Computed values

Crystal & Symmetry & Theory & Remark & Magnetization M [μ_B/atom] & experimental value \\
\hline
Cu$_2$Eu & No. 74 & r2SCAN & - & 2.37 & - \\
VCuSi2 & P4/nmm & r2SCAN & - & 0.00 & - \\
Eu$_2$SiO$_4$ & No. 11 & r2SCAN+rVV10 & - & 2.00 & Eu2SiO4 (orthorhombic, Pnma): saturation moment per atom 1.86 μB (single crystal, 0 K) \\
Ag3Al2Te4I & Cm & r2SCANh & - & 0.00 & - \\
MnHgCl$_4$ & No. 166 & r2SCAN+rVV10 & - & 0.83 & - \\
RhLaO$_3$ & No. 62 & r2SCAN & - & 0.00 & - \\
Ga$_5$Pt$_2$Gd & No. 71 & r2SCAN & the magnetic order is undecided & 0.00 & - \\
Sr$_3$TeS$_2$ & No. 164 & r2SCAN & - & 0.00 & - \\
Y3Ta2N6 & I4/mmm & r2SCAN & - & 0.00 & - \\
AcCuCs$_2$Cl$_6$ & No. 225 & r2SCAN+rVV10 & - & 0.00 & - \\
WPN$_3$ & No. 15 & r2SCAN & - & 0.00 & - \\
CuFeCl4 & Cmcm & r2SCAN+U+rVV10 & - & 0.00 & - \\